Computed values

r²SCAN gives an O atom (bonded to 3 Ga; 3.20 Å from the defect) at an O vacancy with one H 2.4 Å away (charge -1; as H on metal; the missing O was bonded to 2 Ga and 1 Zn; the metals nearest to the vacant site are Ga at 1.5 Å, Zn at 1.7 Å, Ga at 2.1 Å, Ga at 2.6 Å and Ga at 2.9 Å) in Ga-Zn-O in the amorphous phase (Ga:Zn at. ratio 5:1) (remark: not checked against measurements; a learned potential made the glass; metals trap two of the electrons; without the cell's charged background, about 0.2 eV higher per unit of positive charge; with the core hole its sign may differ) an initial-state oxygen 1s core-electron binding energy minus its mean value in the film without defects of 0.12 eV and a defect-induced initial-state shift in the O 1s binding energy of the same atom of -0.01 eV.
r²SCAN gives an O atom (bonded to 4 Zn; 2.80 Å from the defect) at an O vacancy holding one H (charge +1; as H on metal; the missing O was bonded to 1 In and 3 Zn; nearest metals Zn at 1.8 Å, Zn at 2.0 Å, In at 2.4 Å, Zn at 2.5 Å and Zn at 3.0 Å) in In-Zn-O in the amorphous phase (In:Zn at. ratio 1:3) (remark: not checked against measurements; a learned potential made the glass; without the cell's charged background, about 0.2 eV higher per unit of positive charge; with the core hole its sign may differ) an initial-state oxygen 1s core-electron binding energy minus its mean value in the film without defects of -0.18 eV and a defect-induced initial-state shift in the O 1s binding energy of the same atom of 0.19 eV.
r²SCAN predicts that an O atom (bonded to 1 Ga and 2 Zn; 2.72 Å from the defect) at interstitial H (charge +1; as a hydroxyl; nearest metals Ga at 2.3 Å, Zn at 2.4 Å, Ga at 2.4 Å, Ga at 2.6 Å and Zn at 2.7 Å) in Ga-Zn-O in the amorphous phase (Ga:Zn at. ratio 1:2) (remark: not checked against measurements; a learned potential made the glass; without the cell's charged background, about 0.2 eV higher per unit of positive charge; with the core hole its sign may differ) has an initial-state oxygen 1s core-electron binding energy minus its mean value in the film without defects of -0.33 eV and a defect-induced initial-state shift in the O 1s binding energy of the same atom of 0.06 eV.
r²SCAN predicts that an O atom (bonded to 2 In, 1 Ga and 1 Zn; 2.81 Å from the defect) at an O vacancy holding one H (charge +1; as H on metal; the missing O was bonded to 2 Ga and 1 Zn; nearest metals Ga at 1.9 Å, Ga at 1.9 Å, Zn at 2.3 Å, Zn at 3.6 Å and Zn at 3.7 Å) in In-Ga-Zn oxide (amorphous, 1:4:1 metal atomic ratio) (remark: not checked against measurements; a learned potential made the glass; without the cell's charged background, about 0.2 eV higher per unit of positive charge; with the core hole its sign may differ) has an initial-state oxygen 1s core-electron binding energy minus its mean value in the film without defects of 0.40 eV and a defect-induced initial-state shift in the O 1s binding energy of the same atom of 0.15 eV.
r²SCAN predicts that an O atom (bonded to 1 Ga and 3 Zn; 3.82 Å from the defect) at an O vacancy holding one H (charge -1; as H on metal; the missing O was bonded to 2 Ga and 1 Zn; nearest metals Zn at 1.7 Å, Ga at 1.7 Å, Ga at 2.1 Å, Zn at 3.4 Å and Ga at 3.5 Å) in Ga-Zn-O in the amorphous phase (Ga:Zn at. ratio 1:1) (remark: not checked against measurements; a learned potential made the glass; metals trap two of the electrons; without the cell's charged background, about 0.2 eV higher per unit of positive charge; with the core hole its sign may differ) has an initial-state oxygen 1s core-electron binding energy minus its mean value in the film without defects of 0.47 eV and a defect-induced initial-state shift in the O 1s binding energy of the same atom of 0.14 eV.
r²SCAN predicts that an O atom (bonded to 1 In and 3 Zn; to 4 Zn without the defect; 2.74 Å from the defect) at interstitial H (charge -1; as H on metal; nearest metals Zn at 1.6 Å, In at 2.2 Å, Zn at 2.4 Å, In at 3.1 Å and Zn at 3.1 Å) in In-Zn-O in the amorphous phase (In:Zn at. ratio 1:2) (remark: not checked against measurements; a learned potential made the glass; usually not the lowest form at this charge; without the cell's charged background, about 0.2 eV higher per unit of positive charge; with the core hole its sign may differ) has an initial-state oxygen 1s core-electron binding energy minus its mean value in the film without defects of -0.09 eV and a defect-induced initial-state shift in the O 1s binding energy of the same atom of 0.16 eV.
r²SCAN predicts that an O atom (bonded to 3 In and 1 Zn; 3.28 Å from the defect) at interstitial H (charge -1; as a hydroxyl; nearest metals Zn at 2.5 Å, Zn at 2.7 Å, In at 2.8 Å, In at 2.8 Å and In at 3.0 Å) in amorphous In-Zn oxide (In:Zn = 1:1) (remark: not checked against measurements; a learned potential made the glass; it may ionize in a larger cell; metals trap two of the electrons, and in HSE06 such forms are almost never as stable as charge +1; without the cell's charged background, about 0.2 eV higher per unit of positive charge; with the core hole its sign may differ) has an initial-state oxygen 1s core-electron binding energy minus its mean value in the film without defects of -0.40 eV and a defect-induced initial-state shift in the O 1s binding energy of the same atom of -0.03 eV.
r²SCAN gives an O atom (bonded to 3 In and 1 Ga; 2.74 Å from the defect) at an O vacancy (charge 0; the missing O was bonded to 2 In and 1 Ga; nearest metals In at 1.7 Å, In at 1.9 Å, Ga at 2.6 Å, Ga at 3.1 Å and Ga at 3.4 Å) in amorphous In-Ga-Zn oxide (In:Ga:Zn = 3:2:1) (remark: not checked against measurements; a learned potential made the glass; with the core hole its sign may differ) an initial-state oxygen 1s core-electron binding energy minus its mean value in the film without defects of 0.23 eV and a defect-induced initial-state shift in the O 1s binding energy of the same atom of 0.09 eV.